1. the reaction Ru(PhEt)(chd)* → Ru(cyclo[CH2CHCHCHCHCH])(PhEt)* + H* on Ru(0001) precovered with 5.0 O per nm², 1.59 nm² cell, PhEt: ethylbenzene, chd: 1,3-cyclohexadiene: harmonic transition-state theory on RPBE//rev-vdW-DF2 (remark: may be too fast, as any rise to the separated fragments isn't counted; the reactant is unbound in this method, so this means little) 200 °C forward rate constant, log10(k/s⁻¹) 3.6, 300 °C forward rate constant, log10(k/s⁻¹) 5.2, 400 °C forward rate constant, log10(k/s⁻¹) 6.4
2. 180° domain wall on the (112̄0) plane in wurtzite Al₀.₈₃₃Gd₀.₁₆₇N, armchair inversion domain wall, one random 240-site supercell: r2SCAN on r2SCAN+rVV10 geometries (remark: not checked against measurements; the path didn't fully converge) mean barrier for uniform one-step translation of the domain wall without kinks or nuclei 244 mJ/m²
3. loss of one Cl atom from adsorbed RhCl(PF₃) to the Rh(111) surface, leaving Rh(PF₃)* and Cl*: harmonic transition-state theory on r2SCAN+rVV10//rev-vdW-DF2 (remark: the same calculation in rev-vdW-DF2 missed its lab check on barriers; the slab's lower magnetic state isn't used) 200 °C forward rate constant, log10(k/s⁻¹) 8.6, 300 °C forward rate constant, log10(k/s⁻¹) 9.3, 400 °C forward rate constant, log10(k/s⁻¹) 9.8, common logarithm of the rate constant of the back reaction in s⁻¹ per site, at 300 °C and unit coverages 12.5
4. non-crystalline In–Ga–Zn oxide with [In]:[Ga]:[Zn] = 2:1:2, Zn atom (bonded to 4 O at 1.93 to 2.06 Å), defect-free, melt-quenched sample 4: HSE06 on r2SCAN geometries (remark: such values missed their lab check; a learned potential made the glass) ⁶⁷Zn C_Q 22.9 MHz
5. [Au(C₅H₇O₂)(H₂O)₃]²⁺ complex in water, square planar, singlet, ligand bound by 1 C; ligand, in any protonation state: acetylacetonate: ωB97M-V/SMD//B3LYP-D4 with 12 explicit outer waters total IAO charge on the outer water molecules 0.59 e
6. hydroxyl-terminated bixbyite In₂O₃(111) (3.4 bridging OH nm⁻²) with an additional 4.5 HF nm⁻² adsorbed, removal of one surface atom as H2O(g), 1.78 nm² supercell: r2SCAN+rVV10 (remark: not checked against measurements; a rebuilt layer, which a real surface needn't reach; an upper bound) E_rem, lowest value among the sites found, any ligands sourced from the surface 1.26 eV
7. gas-phase dissociative ionization e⁻ + CrO2Me2 → CrO2Me + CH3⁺ + 2 e⁻: ωB97M-V//ωB97X-D3(BJ) (remark: not checked against measurements; unsure, as CCSD(T) disagrees; the double hybrid and the other functionals disagree) Eth (thermochemical, 0 K) 11.97 eV
8. W (110), bare, reaction [C4H9O3P]H* + HfCp2Me2 → [C4H9O3P]Hf(C5H5)2Me* + CH4 (HfCp2Me2 = bis(cyclopentadienyl)dimethylhafnium) at a full inhibitor layer of butylphosphonic acid (bound by BuPO3H2 → PC4H10O3* + ½ H2; 5.4 per nm²), less one molecule per cell,, surface cell area 1.48 nm²: r2SCAN+rVV10 (remark: not checked against measurements; its electronic state is in doubt; the reference layer relaxed to a lower form) reaction barrier from the adsorbed state 1.93 eV
9. Zn-doped SrTiO₃ perovskite (1 Zn replacing Sr per 8 f.u.), stress-free, space group Amm2, pseudocubic axes a ≤ b ≤ c, single domain at 0 K and fixed strain: DFT (LDA) (remark: the same calculation in r2SCAN+rVV10 missed its lab check; the cell is polar, so this may be a frozen ferroelectric's response; omits the quantum motion that keeps real SrTiO3 non-polar) average static dielectric constant 82.2, static dielectric constant ε0 in the a direction 141, static permittivity in the b direction 52.6, static εr along c 52.6
10. AsH₃/C54-TiSi₂(001) adsorption system with a bare substrate, coverage 0.64 per nm², reacted: split into AsH2 (on Si and Ti) and H (on Si and Ti), 1 As-H bond opened: optB88-vdW (remark: not checked against measurements; the thin slab distorts; the surface is metastable, as it has a lower form; other products may be lower) adsorption energy of the reacted state relative to the gas-phase molecule (negative if exothermic) -1.29 eV
11. Cu (111), bare, RuO4 adsorbed on a full inhibitor layer of methanesulfonic acid (bound by MeSO3H → CH3SO3* + ½ H2; 5.4 per nm²), less one molecule per cell,, surface cell area 1.48 nm²: optB88-vdW//r2SCAN+rVV10 (remark: not checked against measurements; the inhibitors move aside, over an unknown barrier; the reference layer relaxed to a lower form) molecular ΔE_ads (negative for binding) -1.44 eV
12. 4H-SiC (space group P63mc), O on C's site, 4H polytype, hexagonal (h) C site, charge +1, 1 unpaired electron, no free-carrier scattering, averaged over directions: r2SCAN + T-matrix and Boltzmann transport (remark: this method missed its lab check on dopants that give free carriers; the defect's scattering is probably a little low; leaves out scattering by the defect's spin or reorientation; rough, as it's largely extrapolated to long waves) κL at 300 K with 1 × 10²¹ defects/cm³ 88.3 W m⁻¹ K⁻¹